| compound | symmetry | theory | estimated ΔE_Stokes(Ce³⁺) [eV] | estimated PL linewidth of each Ce(III) doublet component at T = 300 K [meV] |
|---|---|---|---|---|
| CaLaAlGeN4 | P21, No. 4 | an estimate of Ce³⁺'s light (r2SCAN+U ΔSCF and a learned potential's force constants) | 0.19 | 180 |